- a-In–Ga–Zn–O with cation ratio In:Ga:Zn = 1:3:6, O atom (bonded to 1 Ga and 3 Zn at 1.86 to 2.03 Å), no defects, quench #6: r2SCAN with semicore states (remark: such values missed their lab check; a learned potential made the glass) ¹⁷O QCC (C_Q) 2.94 MHz
- amorphous Ga-Zn oxide (Ga:Zn = 1:5), O atom (bonded to 4 Zn; 3.00 Å from the defect) at interstitial H (charge -1; as H on metal; nearest metals Zn at 1.6 Å, Ga at 1.7 Å, Ga at 3.1 Å, Zn at 3.2 Å and Zn at 3.4 Å): LAK on r2SCAN geometries (remark: such values missed their lab check; a learned potential made the glass; usually not the lowest form at this charge; the sign means little, as η is near 1) ¹⁷O QCC (C_Q) 3.08 MHz
- amorphous In-Ga-Zn oxide (In:Ga:Zn = 2:3:1), O atom (bonded to 1 In and 2 Ga; 3.88 Å from the defect) at interstitial H (charge +1; as a hydroxyl; nearest metals Ga at 2.5 Å, In at 2.7 Å, In at 2.9 Å, Zn at 3.1 Å and Ga at 3.1 Å): HSE06 on r2SCAN geometries (remark: such values missed their lab check; a learned potential made the glass) ¹⁷O QCC (C_Q) 4.27 MHz
- a-In–Ga–Zn–O with cation ratio In:Ga:Zn = 1:3:2, O atom (bonded to 1 In and 3 Ga; 3.13 Å from the defect) at interstitial H (charge +1; as a hydroxyl; nearest metals Ga at 2.4 Å, Ga at 2.5 Å, Ga at 2.5 Å, Zn at 2.6 Å and In at 3.1 Å): HSE06 on r2SCAN geometries (remark: such values missed their lab check; a learned potential made the glass; the sign means little, as η is near 1) ¹⁷O QCC (C_Q) -2.12 MHz
- amorphous InGaZnO4 of low density (5.24 g/cm³), O atom (bonded to 2 In and 1 Ga; 3.09 Å from the defect) at an O vacancy holding two H (charge 0; as two H on metals; the missing O was bonded to 1 In, 1 Ga and 1 Zn; nearest metals Ga at 1.7 Å, Zn at 2.0 Å, In at 2.6 Å, Zn at 3.0 Å and In at 3.6 Å): LAK on r2SCAN geometries (remark: such values missed their lab check; a learned potential made the glass; includes a lasting rearrangement of the glass) ¹⁷O QCC (C_Q) 4.85 MHz
- In-Zn-O in the amorphous phase (In:Zn at. ratio 5:1), O atom (bonded to 2 In and 2 Zn; 3.95 Å from the defect) at interstitial H (charge +1; as a hydroxyl; nearest metals In at 2.6 Å, In at 2.6 Å, In at 2.6 Å, In at 2.8 Å and Zn at 2.8 Å): r2SCAN meta-GGA (remark: such values missed their lab check; a learned potential made the glass; includes a lasting rearrangement of the glass; the sign means little, as η is near 1) ¹⁷O QCC (C_Q) 2.50 MHz, quadrupolar asymmetry parameter ηQ 0.93
- a-In–Ga–Zn–O with cation ratio In:Ga:Zn = 2:1:1, O atom (bonded to 2 In and 2 Zn; 2.90 Å from the defect) at an O vacancy (charge 0; the missing O was bonded to 2 In, 1 Ga and 1 Zn; nearest metals Ga at 2.2 Å, Zn at 2.2 Å, In at 2.3 Å, In at 2.6 Å and In at 3.0 Å): LAK on r2SCAN geometries (remark: such values missed their lab check; a learned potential made the glass; includes a lasting rearrangement of the glass) ¹⁷O QCC (C_Q) -1.05 MHz
- amorphous In-Ga oxide (In:Ga = 2:1), O atom (bonded to 3 In and 1 Ga; 3.35 Å from the defect) at interstitial H (charge -1; as a hydroxyl; nearest metals In at 2.1 Å, In at 2.4 Å, In at 2.4 Å, In at 2.7 Å and In at 2.8 Å): LAK on r2SCAN geometries (remark: such values missed their lab check; a learned potential made the glass; the structure isn't a minimum in HSE06; it may ionize in a larger cell; metals trap two of the electrons, and in HSE06 such forms are almost never as stable as charge +1) ¹⁷O QCC (C_Q) -1.81 MHz
- amorphous In-Ga-Zn oxide (In:Ga:Zn = 3:1:1), O atom (bonded to 2 In and 2 Zn; 3.60 Å from the defect) at interstitial H (charge -1; as a hydroxyl; nearest metals Zn at 2.4 Å, In at 2.6 Å, Ga at 2.6 Å, In at 2.7 Å and In at 2.9 Å): LAK on r2SCAN geometries (remark: such values missed their lab check; a learned potential made the glass; metals trap two of the electrons, and in HSE06 such forms are almost never as stable as charge +1; includes a lasting rearrangement of the glass) ¹⁷O QCC (C_Q) 2.23 MHz
- In-Ga-O in the amorphous phase (In:Ga at. ratio 1:5), O atom (bonded to 3 Ga; 2.43 Å from the defect) (the lower in coupling of 2 such) at an O vacancy (charge +2; the missing O was bonded to 1 In and 2 Ga; nearest metals Ga at 2.2 Å, Ga at 2.4 Å, Ga at 2.8 Å, Ga at 2.8 Å and In at 2.9 Å): LAK on r2SCAN geometries (remark: such values missed their lab check; a learned potential made the glass; the sign means little, as η is near 1) ¹⁷O QCC (C_Q) -5.31 MHz
- a-In–Ga–Zn–O with cation ratio In:Ga:Zn = 4:1:1, O atom (bonded to 2 In and 1 Ga; 3.06 Å from the defect) at an O vacancy with one H 3.7 Å away (charge -1; as H on metal; the missing O was bonded to 4 In; the metals nearest to the vacant site are Ga at 1.7 Å, In at 1.7 Å, In at 1.8 Å, In at 3.2 Å and Zn at 3.6 Å): r2SCAN meta-GGA (remark: such values missed their lab check; a learned potential made the glass; it may ionize in a larger cell; metals trap two of the electrons, and in HSE06 such forms are almost never as stable as charge +1; the sign means little, as η is near 1) ¹⁷O QCC (C_Q) -3.48 MHz, quadrupolar asymmetry parameter ηQ 0.95
- a-In–Ga–Zn–O with cation ratio In:Ga:Zn = 2:1:3, O atom (bonded to 2 In and 2 Zn at 1.97 to 2.26 Å), no defects, quench #5: r2SCAN with semicore states (remark: such values missed their lab check; a learned potential made the glass) ¹⁷O QCC (C_Q) 2.15 MHz
- amorphous In-Ga-Zn oxide (In:Ga:Zn = 1:4:1), O atom (bonded to 1 Ga and 3 Zn; to 1 Ga and 2 Zn without the defect; 2.59 Å from the defect) at an O vacancy holding two H (charge 0; as two H on metals; the missing O was bonded to 1 In, 1 Ga and 1 Zn; nearest metals Zn at 2.1 Å, Ga at 2.2 Å, In at 2.6 Å, Ga at 2.8 Å and Zn at 3.1 Å): LAK on r2SCAN geometries (remark: such values missed their lab check; a learned potential made the glass) ¹⁷O QCC (C_Q) -2.36 MHz
- amorphous Ga-Zn oxide (Ga:Zn = 2:1), O atom (bonded to 1 Ga and 3 Zn; 2.84 Å from the defect) at an O vacancy holding one H (charge +1; as H on metal; the missing O was bonded to 2 Ga and 2 Zn; nearest metals Zn at 1.9 Å, Ga at 1.9 Å, Zn at 2.4 Å, Ga at 2.4 Å and Zn at 3.4 Å): LAK on r2SCAN geometries (remark: such values missed their lab check; a learned potential made the glass) ¹⁷O QCC (C_Q) 1.53 MHz
- amorphous Ga-Zn oxide (Ga:Zn = 1:2), O atom (bonded to 1 Ga and 3 Zn; 3.25 Å from the defect) at an O vacancy holding one H (charge -1; as H on metal; the missing O was bonded to 4 Zn; nearest metals Zn at 1.7 Å, Zn at 2.0 Å, Zn at 2.3 Å, Zn at 2.7 Å and Zn at 3.3 Å): r2SCAN meta-GGA (remark: such values missed their lab check; a learned potential made the glass; it may ionize in a larger cell; metals trap two of the electrons, and in HSE06 such forms are almost never as stable as charge +1; includes a lasting rearrangement of the glass) ¹⁷O QCC (C_Q) -3.33 MHz, quadrupolar asymmetry parameter ηQ 0.71
- amorphous In-Ga-Zn oxide (In:Ga:Zn = 1:1:2), O atom (bonded to 2 Ga and 1 Zn; 3.14 Å from the defect) at an O vacancy holding one H (charge -1; as H on metal; the missing O was bonded to 2 Ga and 1 Zn; nearest metals Ga at 1.5 Å, Ga at 1.7 Å, Zn at 2.1 Å, Zn at 3.2 Å and Zn at 3.4 Å): HSE06 on r2SCAN geometries (remark: such values missed their lab check; a learned potential made the glass; metals trap two of the electrons, and in HSE06 such forms are almost never as stable as charge +1) ¹⁷O QCC (C_Q) 5.19 MHz
- In-Zn-O in the amorphous phase (In:Zn at. ratio 2:1), O atom (bonded to 3 In; 2.95 Å from the defect) at an O vacancy with one H 3.3 Å away (charge -1; as H on metal; the missing O was bonded to 3 In and 1 Zn; the metals nearest to the vacant site are In at 1.8 Å, In at 1.9 Å, In at 2.0 Å, In at 3.4 Å and In at 3.5 Å): r2SCAN meta-GGA (remark: such values missed their lab check; a learned potential made the glass; metals trap two of the electrons, and in HSE06 such forms are almost never as stable as charge +1) ¹⁷O QCC (C_Q) 5.53 MHz, quadrupolar asymmetry parameter ηQ 0.32
- amorphous In-Ga-Zn oxide (In:Ga:Zn = 3:2:1), O atom (bonded to 2 In and 2 Ga at 1.90 to 2.27 Å), defect-free, quenched sample 3: r2SCAN with semicore states (remark: such values missed their lab check; a learned potential made the glass; the sign means little, as η is near 1) ¹⁷O QCC (C_Q) 3.11 MHz
- a-In–Ga–Zn–O with cation ratio In:Ga:Zn = 5:1:6, O atom (bonded to 1 In, 1 Ga and 2 Zn at 1.84 to 2.11 Å), no defects, quench #5: r2SCAN with semicore states (remark: such values missed their lab check; a learned potential made the glass) ¹⁷O QCC (C_Q) 2.51 MHz
- In-Zn-O in the amorphous phase (In:Zn at. ratio 1:5), O atom (bonded to 4 Zn; 3.80 Å from the defect) at an O vacancy holding one H (charge -1; as H on metal; the missing O was bonded to 2 In and 1 Zn; nearest metals In at 1.7 Å, Zn at 1.8 Å, In at 2.6 Å, Zn at 2.8 Å and In at 3.0 Å): HSE06 on r2SCAN geometries (remark: such values missed their lab check; a learned potential made the glass; it may ionize in a larger cell; metals trap two of the electrons, and in HSE06 such forms are almost never as stable as charge +1) ¹⁷O QCC (C_Q) 1.00 MHz
- amorphous In-Zn oxide (In:Zn = 1:3), O atom (bonded to 1 In and 3 Zn at 1.94 to 2.15 Å), defect-free, quenched sample 6: r2SCAN with semicore states (remark: such values missed their lab check; a learned potential made the glass) ¹⁷O QCC (C_Q) -2.14 MHz
- amorphous Ga-Zn oxide (Ga:Zn = 1:1), O atom (bonded to 1 Ga and 3 Zn; 3.75 Å from the defect) at an O vacancy holding two H (charge +2; as one H on metal and a hydroxyl; the missing O was bonded to 2 Ga and 1 Zn; nearest metals Ga at 1.7 Å, Ga at 1.9 Å, Zn at 2.3 Å, Zn at 2.7 Å and Ga at 3.4 Å): LAK on r2SCAN geometries (remark: such values missed their lab check; a learned potential made the glass) ¹⁷O QCC (C_Q) -2.84 MHz
- In-Ga-O in the amorphous phase (In:Ga at. ratio 1:1), O atom (bonded to 2 In and 1 Ga; 3.79 Å from the defect) at an O vacancy with one H 2.1 Å away (charge -1; as H on metal; the missing O was bonded to 1 In and 2 Ga; the metals nearest to the vacant site are Ga at 1.4 Å, In at 1.7 Å, Ga at 2.5 Å, Ga at 3.4 Å and Ga at 3.4 Å): r2SCAN meta-GGA (remark: such values missed their lab check; a learned potential made the glass; the structure isn't a minimum in HSE06; metals trap two of the electrons, and in HSE06 such forms are almost never as stable as charge +1) ¹⁷O QCC (C_Q) 4.88 MHz, quadrupolar asymmetry parameter ηQ 0.40
- amorphous Ga-Zn oxide (Ga:Zn = 5:1), O atom (bonded to 2 Ga and 1 Zn; to 3 Ga and 1 Zn without the defect; 3.68 Å from the defect) at interstitial H (charge -1; as a hydroxyl; nearest metals Ga at 2.3 Å, Ga at 2.6 Å, Ga at 2.7 Å, Zn at 3.0 Å and Ga at 3.2 Å): HSE06 on r2SCAN geometries (remark: such values missed their lab check; a learned potential made the glass; metals trap two of the electrons; includes a lasting rearrangement of the glass) ¹⁷O QCC (C_Q) 5.27 MHz
- amorphous In2O3, O atom (bonded to 3 In; 3.17 Å from the defect) at an O vacancy holding two H (charge 0; as two H on metals; the missing O was bonded to 4 In; nearest metals In at 2.1 Å, In at 2.2 Å, In at 2.4 Å, In at 2.9 Å and In at 3.9 Å): r2SCAN meta-GGA (remark: such values missed their lab check; a learned potential made the glass) ¹⁷O QCC (C_Q) 5.66 MHz, quadrupolar asymmetry parameter ηQ 0.45
- a-In–Ga–Zn–O with cation ratio In:Ga:Zn = 2:1:2, O atom (bonded to 1 In, 1 Ga and 2 Zn; 2.72 Å from the defect) at an O vacancy holding one H (charge -1; as H on metal; the missing O was bonded to 1 In, 1 Ga and 1 Zn; nearest metals Ga at 1.5 Å, Zn at 1.9 Å, In at 2.0 Å, Zn at 3.4 Å and Zn at 3.7 Å): LAK on r2SCAN geometries (remark: such values missed their lab check; a learned potential made the glass; it may ionize in a larger cell; metals trap two of the electrons, and in HSE06 such forms are almost never as stable as charge +1) ¹⁷O QCC (C_Q) -2.42 MHz
- In-Ga-O in the amorphous phase (In:Ga at. ratio 3:1), O atom (bonded to 4 In; 2.70 Å from the defect) at interstitial H (charge +1; as a hydroxyl; nearest metals In at 2.5 Å, In at 2.7 Å, In at 2.9 Å, In at 3.0 Å and In at 3.1 Å): r2SCAN meta-GGA (remark: such values missed their lab check; a learned potential made the glass) ¹⁷O QCC (C_Q) 1.12 MHz, quadrupolar asymmetry parameter ηQ 0.13
- amorphous In-Ga-Zn oxide (In:Ga:Zn = 3:1:2), O atom (bonded to 2 Ga and 1 Zn; to 1 In, 2 Ga and 1 Zn without the defect; 2.56 Å from the defect) at an O vacancy with one H 2.8 Å away (charge -1; as H on metal; the missing O was bonded to 1 In, 1 Ga and 2 Zn; the metals nearest to the vacant site are Ga at 1.5 Å, In at 1.8 Å, Zn at 2.7 Å, Zn at 2.9 Å and Zn at 3.0 Å): HSE06 on r2SCAN geometries (remark: such values missed their lab check; a learned potential made the glass; it may ionize in a larger cell; metals trap two of the electrons, and in HSE06 such forms are almost never as stable as charge +1) ¹⁷O QCC (C_Q) 4.62 MHz